We ran r2SCAN on ZrPtH (P4/nmm) and found that its absorption of a small sphere in water (400 to 700 nm) is 10 μm²/μm³ and its absorption of a small sphere in water (700 to 1350 nm) is 7.1 μm²/μm³.
When Au5Zn4Sn (P4/mmm) is calculated with r2SCAN, the absorption of a small sphere in water (400 to 700 nm) is 9.1 μm²/μm³ and the absorption of a small sphere in water (700 to 1350 nm) is 2.0 μm²/μm³.
We ran r2SCAN on Zr2TiPt9 (P4/mmm) and found that its absorption of a small sphere in water (400 to 700 nm) is 6.6 μm²/μm³ and its absorption of a small sphere in water (700 to 1350 nm) is 1.9 μm²/μm³.
We ran r2SCAN on Ba2Pt4ZnIn3 (P-4m2) and found that its absorption of a small sphere in water (400 to 700 nm) is 25 μm²/μm³ and its absorption of a small sphere in water (700 to 1350 nm) is 5.6 μm²/μm³.
We ran r2SCAN on Pd7Cu4Ag (C2/m) and found that its absorption of a small sphere in water (400 to 700 nm) is 19 μm²/μm³ and its absorption of a small sphere in water (700 to 1350 nm) is 3.9 μm²/μm³.
When Hf4RuIr3 (I4/mmm) is calculated with r2SCAN, the absorption of a small sphere in water (400 to 700 nm) is 15 μm²/μm³ and the absorption of a small sphere in water (700 to 1350 nm) is 6.0 μm²/μm³.
When NbW4Si10 (I4/mmm) is calculated with r2SCAN, the absorption of a small sphere in water (400 to 700 nm) is 4.4 μm²/μm³ and the absorption of a small sphere in water (700 to 1350 nm) is 2.9 μm²/μm³.
When MgCu5Au7 (Imm2) is calculated with r2SCAN, the absorption of a small sphere in water (400 to 700 nm) is 25 μm²/μm³ and the absorption of a small sphere in water (700 to 1350 nm) is 2.2 μm²/μm³.
We ran r2SCAN on CuAg5Ga4 (C2/m) and found that its absorption of a small sphere in water (400 to 700 nm) is 10 μm²/μm³ and its absorption of a small sphere in water (700 to 1350 nm) is 2.3 μm²/μm³.
When Mg2In6Sn (P-1) is calculated with r2SCAN, the absorption of a small sphere in water (400 to 700 nm) is 5.9 μm²/μm³ and the absorption of a small sphere in water (700 to 1350 nm) is 1.5 μm²/μm³.
We ran r2SCAN on Sc4AuZnC2 (P-6m2) and found that its absorption of a small sphere in water (400 to 700 nm) is 17 μm²/μm³ and its absorption of a small sphere in water (700 to 1350 nm) is 8.1 μm²/μm³.
When La2IrAgAl (P2_1/m) is calculated with r2SCAN, the absorption of a small sphere in water (400 to 700 nm) is 18 μm²/μm³ and the absorption of a small sphere in water (700 to 1350 nm) is 5.8 μm²/μm³.
We ran r2SCAN on Mg2ZrAl (P4/mmm) and found that its absorption of a small sphere in water (400 to 700 nm) is 17 μm²/μm³ and its absorption of a small sphere in water (700 to 1350 nm) is 5.5 μm²/μm³.
When MnAgZn4 (P4/mmm) is calculated with r2SCAN, the absorption of a small sphere in water (400 to 700 nm) is 13 μm²/μm³ and the absorption of a small sphere in water (700 to 1350 nm) is 3.9 μm²/μm³.
When Zr2TaRu (Imm2) is calculated with r2SCAN, the absorption of a small sphere in water (400 to 700 nm) is 11 μm²/μm³ and the absorption of a small sphere in water (700 to 1350 nm) is 3.8 μm²/μm³.
When La2AuZn4Si3 (P-4m2) is calculated with r2SCAN, the absorption of a small sphere in water (400 to 700 nm) is 12 μm²/μm³ and the absorption of a small sphere in water (700 to 1350 nm) is 4.6 μm²/μm³.
When Y3ScAu4 (P4/mmm) is calculated with r2SCAN, the absorption of a small sphere in water (400 to 700 nm) is 29 μm²/μm³ and the absorption of a small sphere in water (700 to 1350 nm) is 7.0 μm²/μm³.
When TiFe (Pm-3m) is calculated with r2SCAN, the absorption of a small sphere in water (400 to 700 nm) is 6.3 μm²/μm³ and the absorption of a small sphere in water (700 to 1350 nm) is 2.4 μm²/μm³.
We ran r2SCAN on Cu3AsO4 (P-43m) and found that its absorption of a small sphere in water (400 to 700 nm) is 14 μm²/μm³ and its absorption of a small sphere in water (700 to 1350 nm) is 8.3 μm²/μm³.
When Y2RhCu3 (Fmmm) is calculated with r2SCAN, the absorption of a small sphere in water (400 to 700 nm) is 16 μm²/μm³ and the absorption of a small sphere in water (700 to 1350 nm) is 6.0 μm²/μm³.
We ran r2SCAN on Y4Mg (I4/mmm) and found that its absorption of a small sphere in water (400 to 700 nm) is 20 μm²/μm³ and its absorption of a small sphere in water (700 to 1350 nm) is 7.0 μm²/μm³.
When K3LuB24 (Amm2) is calculated with r2SCAN, the absorption of a small sphere in water (400 to 700 nm) is 6.8 μm²/μm³ and the absorption of a small sphere in water (700 to 1350 nm) is 20 μm²/μm³.
When AmO2 (Fm-3m) is calculated with r2SCAN, the absorption of a small sphere in water (400 to 700 nm) is 9.2 μm²/μm³ and the absorption of a small sphere in water (700 to 1350 nm) is 25 μm²/μm³.
When Sr3La3ScSe8 (R-3m) is calculated with r2SCAN+rVV10, the absorption of a small sphere in water (400 to 700 nm) is 2.8 μm²/μm³ and the absorption of a small sphere in water (700 to 1350 nm) is 13 μm²/μm³.
We ran r2SCAN on Ta2AlC MAX phase (P63/mmc) and found that its absorption of a small sphere in water (400 to 700 nm) is 12 μm²/μm³ and its absorption of a small sphere in water (700 to 1350 nm) is 5.9 μm²/μm³.
We ran r2SCAN on Pt2InGe (Pmmn) and found that its absorption of a small sphere in water (400 to 700 nm) is 16 μm²/μm³ and its absorption of a small sphere in water (700 to 1350 nm) is 7.9 μm²/μm³.
When CeRhPbH2 (P6_3/mmc) is calculated with r2SCAN, the absorption of a small sphere in water (400 to 700 nm) is 14 μm²/μm³ and the absorption of a small sphere in water (700 to 1350 nm) is 10 μm²/μm³.
When MnRh5Ga4 (P4/mmm) is calculated with r2SCAN, the absorption of a small sphere in water (400 to 700 nm) is 15 μm²/μm³ and the absorption of a small sphere in water (700 to 1350 nm) is 5.7 μm²/μm³.
We ran r2SCAN on La3Rh2Pd2Ge4 (Immm) and found that its absorption of a small sphere in water (400 to 700 nm) is 17 μm²/μm³ and its absorption of a small sphere in water (700 to 1350 nm) is 6.5 μm²/μm³.
We ran r2SCAN on ScAuGa (P-6m2) and found that its absorption of a small sphere in water (400 to 700 nm) is 16 μm²/μm³ and its absorption of a small sphere in water (700 to 1350 nm) is 5.1 μm²/μm³.
When MoNiB2 (P2_1/m) is calculated with r2SCAN, the absorption of a small sphere in water (400 to 700 nm) is 11 μm²/μm³ and the absorption of a small sphere in water (700 to 1350 nm) is 4.0 μm²/μm³.
When CuAl2-type FeSn2 is calculated with r2SCAN, the absorption of a small sphere in water (400 to 700 nm) is 7.3 μm²/μm³ and the absorption of a small sphere in water (700 to 1350 nm) is 2.7 μm²/μm³.